DFT results

C on O's site next to a vacancy of O in HfZrO4 [Pc] (polar orthorhombic phase, Hf and Zr in alternate (001) planes, charge -1, spin 1/2, on the O site with 1 Hf and 2 Zr at a mean 2.11 Å and the O site with 2 Hf and 2 Zr at a mean 2.19 Å, about C1 symmetry, nucleus: Hf with 5 O at 2.08 to 2.21 Å and 1 C at 2.12 Å, 3.93 Å from the atom with the most spin) was studied in PBEsol on HSE06 geometries (remark: this charge is never the stable one; the isotropic part lacks core polarization), where its Hf-177 isotropic HFCC equals 36.8 MHz and its b(¹⁷⁷Hf) in A∥ = a + 2b equals 5.80 MHz.
Mg on Hf's site next to interstitial H in monoclinic HfO2 [P21/c] (charge 0, spin 1/2, about C1 symmetry, nucleus: Hf with 7 O at 2.04 to 2.27 Å, 2.1 Å from the atom with the most spin) was studied in DD-PBE0 on HSE06 geometries (remark: this charge is never the stable one; the isotropic part lacks core polarization), where its Hf-177 isotropic HFCC equals -17.4 MHz and its b(¹⁷⁷Hf) in A∥ = a + 2b equals -0.63 MHz.
V_Hf in zircon-type hafnium orthosilicate (charge -1, spin 1/2, about C1 symmetry, nucleus: Hf with 8 O at 2.10 to 2.26 Å, 4.55 Å from the atom with the most spin) was studied in r2SCAN on HSE06 geometries (remark: this charge is never the stable one; the isotropic part lacks core polarization), where its Hf-177 isotropic HFCC equals -1.15 MHz and its b(¹⁷⁷Hf) in A∥ = a + 2b equals 0.11 MHz.